DFT results

When the gas-phase abstraction Ga(CH3)3 + F → Ga(CH2)(CH3)2 + HF is calculated with ωB97M-V//ωB97X-D3(BJ), the quantum tunnelling correction factor at 100 °C from the Eckart model for the highest transition state is 1, the quantum tunnelling correction factor at 200 °C from the Eckart model for the highest transition state is 1, the quantum tunnelling correction factor at 300 °C from the Eckart model for the highest transition state is 1 and the quantum tunnelling correction factor at 400 °C from the Eckart model for the highest transition state is 1.
We ran ωB97M-V//ωB97X-D3(BJ) on the gas-phase oxidative addition RhH(PF3)3 + SiH2Cl2 → RhH(SiH2Cl)Cl(PF3)3 and found that its quantum tunnelling correction factor at 100 °C from the Eckart model for the highest transition state is 1, its quantum tunnelling correction factor at 200 °C from the Eckart model for the highest transition state is 1, its quantum tunnelling correction factor at 300 °C from the Eckart model for the highest transition state is 1 and its quantum tunnelling correction factor at 400 °C from the Eckart model for the highest transition state is 1.
We ran ωB97M-V//ωB97X-D3(BJ) on the gas-phase ligand exchange SiBr4 + SiCl4 → SiBr3Cl + SiBrCl3 and found that its quantum tunnelling correction factor at 100 °C from the Eckart model for the highest transition state is 1, its quantum tunnelling correction factor at 200 °C from the Eckart model for the highest transition state is 1, its quantum tunnelling correction factor at 300 °C from the Eckart model for the highest transition state is 1 and its quantum tunnelling correction factor at 400 °C from the Eckart model for the highest transition state is 1.
We ran ωB97M-V//ωB97X-D3(BJ) on the metathesis reaction TaH(CH3)2Cl2 + BH3 → TaH2(CH3)Cl2 + BH2CH3 in the gas phase and found that its quantum tunnelling correction factor at 100 °C from the Eckart model for the highest transition state is 1, its quantum tunnelling correction factor at 200 °C from the Eckart model for the highest transition state is 1, its quantum tunnelling correction factor at 300 °C from the Eckart model for the highest transition state is 1 and its quantum tunnelling correction factor at 400 °C from the Eckart model for the highest transition state is 1.
When TaClI4 + HCl → TaCl2I3 + HI (gas-phase protonolysis) is calculated with ωB97M-V//ωB97X-D3(BJ), the quantum tunnelling correction factor at 100 °C from the Eckart model for the highest transition state is 1.3, the quantum tunnelling correction factor at 200 °C from the Eckart model for the highest transition state is 1.2, the quantum tunnelling correction factor at 300 °C from the Eckart model for the highest transition state is 1.1 and the quantum tunnelling correction factor at 400 °C from the Eckart model for the highest transition state is 1.1.
We ran ωB97M-V//ωB97X-D3(BJ) on the gas-phase protolysis Al(CH3CH(CH3)O)(CH3)2 + N2H4 → Al(CH3CH(CH3)O)(NH2NH)(CH3) + CH4 and found that its quantum tunnelling correction factor at 100 °C from the Eckart model for the highest transition state is 4, its quantum tunnelling correction factor at 200 °C from the Eckart model for the highest transition state is 2.3, its quantum tunnelling correction factor at 300 °C from the Eckart model for the highest transition state is 1.8 and its quantum tunnelling correction factor at 400 °C from the Eckart model for the highest transition state is 1.5.
When GeH4 + CH3CH2OH → GeH3OCH2CH3 + H2 (gas-phase protonolysis) is calculated with ωB97M-V//ωB97X-D3(BJ), the quantum tunnelling correction factor at 100 °C from the Eckart model for the highest transition state is 3.9, the quantum tunnelling correction factor at 200 °C from the Eckart model for the highest transition state is 2.1, the quantum tunnelling correction factor at 300 °C from the Eckart model for the highest transition state is 1.6 and the quantum tunnelling correction factor at 400 °C from the Eckart model for the highest transition state is 1.4.
We ran ωB97M-V//ωB97X-D3(BJ) on the metathesis reaction NbH2Cl3 + SiH4 → NbH3Cl2 + SiH3Cl in the gas phase and found that its quantum tunnelling correction factor at 100 °C from the Eckart model for the highest transition state is 1, its quantum tunnelling correction factor at 200 °C from the Eckart model for the highest transition state is 1, its quantum tunnelling correction factor at 300 °C from the Eckart model for the highest transition state is 1 and its quantum tunnelling correction factor at 400 °C from the Eckart model for the highest transition state is 1.